1. monoclinic As2TeSe2 (P21/c): r²SCAN+rVV10 density 5.20 g/cm³, cohesive energy 2.88 eV/atom
2. Ca4Zr3TiV8O32 (I-42m), no spin: r2SCAN density 3.91 g/cm³, cohesive energy 6.30 eV/atom
3. orthorhombic CuGeAsS (Pmn21): r2SCAN density 5.02 g/cm³, energy above competing phases -15 meV/atom, cohesive energy 3.66 eV/atom
4. CdZn2S3 (C2221): r2SCAN density 4.40 g/cm³, energy above competing phases 13 meV/atom, cohesive energy 3.04 eV/atom
5. KAg2In3 (P6/mmm): r2SCAN density 6.54 g/cm³, energy above competing phases 70 meV/atom, cohesive energy 2.40 eV/atom, states at Fermi level 0.42 per eV per atom
6. orthorhombic AlWCl8 (Cmcm): r2SCAN density 2.86 g/cm³, energy above competing phases 13 meV/atom, cohesive energy 3.53 eV/atom
7. orthorhombic BaSnS3 (Pnma): r2SCAN density 4.70 g/cm³, energy above competing phases 2 meV/atom, cohesive energy 4.14 eV/atom [experiment: BaSnS3 (monoclinic): density 4.14 g/cm³ (experimental)]
8. rhombohedral LiSr2O2Cl (R-3m): r2SCAN density 3.29 g/cm³, energy above competing phases 92 meV/atom, cohesive energy 4.65 eV/atom
9. monoclinic Ag2In2TeS3 (C2): r²SCAN+rVV10 density 5.29 g/cm³, energy above competing phases 41 meV/atom, cohesive energy 3.38 eV/atom
10. hexagonal Mg2In (P-62m): r2SCAN density 4.02 g/cm³, energy above competing phases -7 meV/atom, cohesive energy 2.07 eV/atom, states at Fermi level 0.32 per eV per atom
11. Ca8Y (I4/mmm): r2SCAN density 1.81 g/cm³, energy above competing phases 52 meV/atom, cohesive energy 2.26 eV/atom, states at Fermi level 1.16 per eV per atom
12. triclinic Tm7Ta8AuC16 (P-1): r2SCAN density 12.35 g/cm³, energy above competing phases 169 meV/atom, states at Fermi level 0.21 per eV per atom
13. CaNdIn (P63/mmc): r2SCAN density 5.40 g/cm³, energy above competing phases -53 meV/atom, states at Fermi level 0.18 per eV per atom
14. tetragonal Ag2MgGeS4 (I-4): r2SCAN density 4.09 g/cm³, energy above competing phases 3 meV/atom, cohesive energy 3.55 eV/atom
15. triclinic AgTe5 (P-1): r²SCAN+D4 density 6.84 g/cm³, energy above competing phases 43 meV/atom, states at Fermi level 0.42 per eV per atom
16. monoclinic Na2ZnGeO4 (Pc): r2SCAN density 3.89 g/cm³, energy above competing phases -20 meV/atom, cohesive energy 4.25 eV/atom
17. rhombohedral LiGdS2 (R-3m): r2SCAN density 4.53 g/cm³, energy above competing phases -34 meV/atom, cohesive energy 4.94 eV/atom
18. cubic ordered Mg0.75Zn0.25S (P-43m): r²SCAN+rVV10 density 2.55 g/cm³, energy above competing phases 56 meV/atom, cohesive energy 3.89 eV/atom
19. orthorhombic MgZr2O5 (Cmcm): PBEsol density 4.45 g/cm³, energy above competing phases 54 meV/atom
20. trigonal Ba4PtTi3O12 (P3m1): r2SCAN density 6.72 g/cm³, energy above competing phases 3 meV/atom, cohesive energy 6.09 eV/atom
21. cubic UNiOs2 (Fm-3m): r2SCAN density 17.72 g/cm³, energy above competing phases 506 meV/atom, cohesive energy 6.29 eV/atom, states at Fermi level 1.46 per eV per atom
22. Rh6Pd5 (P-1): r2SCAN density 12.16 g/cm³, energy above competing phases 90 meV/atom, cohesive energy 4.74 eV/atom, states at Fermi level 1.59 per eV per atom
23. tetragonal MgGa2SiN4 (I-42m): r2SCAN density 4.69 g/cm³, energy above competing phases 29 meV/atom, cohesive energy 4.87 eV/atom
24. cubic LiCaSb (F-43m): r²SCAN+rVV10 density 3.82 g/cm³, energy above competing phases 176 meV/atom, cohesive energy 3.15 eV/atom
25. orthorhombic Y3InN (Cmcm): r2SCAN density 5.73 g/cm³, energy above competing phases 110 meV/atom, cohesive energy 4.98 eV/atom, states at Fermi level 0.39 per eV per atom
26. monoclinic Li2Mg3Si2 (P2/m): r2SCAN density 1.86 g/cm³, energy above competing phases 6 meV/atom, cohesive energy 2.76 eV/atom
27. tetragonal niobium tetrafluoride (I4/mmm): r2SCAN density 4.12 g/cm³, energy above competing phases 21 meV/atom, cohesive energy 5.22 eV/atom [experiment: density 4.01 g/cm³ (tetragonal, 298 K)]
28. rhombohedral Bi2GaSe4 (R-3m): r²SCAN+rVV10 density 7.21 g/cm³, energy above competing phases 144 meV/atom, cohesive energy 3.08 eV/atom, states at Fermi level 0.40 per eV per atom
29. monoclinic K2Tc3S6 (C2/c): r²SCAN+rVV10 density 4.00 g/cm³, energy above competing phases -85 meV/atom, cohesive energy 4.66 eV/atom
30. tetragonal Mg2Ir5AlB2 (P4/mbm): r2SCAN density 13.68 g/cm³, energy above competing phases -55 meV/atom, cohesive energy 6.15 eV/atom, states at Fermi level 0.25 per eV per atom
31. InRuO4 (I41md): r2SCAN density 6.58 g/cm³, energy above competing phases 32 meV/atom, cohesive energy 4.68 eV/atom
32. Ti3Zn2N (P4132): r2SCAN density 6.02 g/cm³, energy above competing phases 47 meV/atom, cohesive energy 4.46 eV/atom, states at Fermi level 0.74 per eV per atom